First-principles data

* Fe4Co2AgAu (#47), 1/1 superlattice: PET-OMat-S (machine-learned potential) heat of formation 0.2 eV per atom
* Au3CuSb4 (#10): r2SCAN heat of formation 0.0 eV per atom
* InPN2, two-dimensional structure, bilayer, parallel stacking, N over N: PBE+D3 density of states within about 0.2 eV of the Fermi energy 0.213 states/eV per atom
* HfZrS4 (#164), 2/2 superlattice: PBE+D3(BJ) density 5.088 g cm⁻³, average nearest-neighbour interatomic distance 2.546 angstrom, unit-cell parameter a 3.616 angstrom, unit-cell parameter c 22.94 angstrom, average distance between Zr and its 6 nearest neighbours 2.553 angstrom, average distance between Hf and its 6 nearest neighbours 2.540 angstrom
* Co2PdPtNi4 (#10), 2/2 superlattice: PBEsol magnetization M 0.9 Bohr magnetons per atom
* CdF2 (cadmium fluoride), two-dimensional structure, 180°-twisted bilayer, F-on-F stacking: HSE06 calculated smallest direct gap 5.656 eV
* Ru2Co2Zn2SiGe (#115), 2/2 superlattice: SevenNet-l3i5 (machine-learned potential) heat of formation -0.2 eV per atom
* In2AlGaAsSb3 (#25), 1/1 superlattice: MACE-MPA-0+D3(BJ) (machine-learned potential) aggregate shear-wave velocity VS 2.004 km/s, Debye temperature ΘD from the average sound velocity 215.2 K
* CdBr2 (cadmium bromide), two-dimensional structure, 2L, parallel, top-layer Br over bottom-layer Cd: PBE+D3 ionization potential 7.2 eV
* CdI2, sheet, two layers, parallel, I over Cd: HSE06@PBE calculated smallest direct gap 3.260 eV
* V4C2AsP (#187), 1/1 superlattice: PBEsol density of states within about 0.4 eV of the Fermi energy 0.515 states/eV per atom
* MgCdSe2 (#156): PBE volume per atom 28 Å^3/atom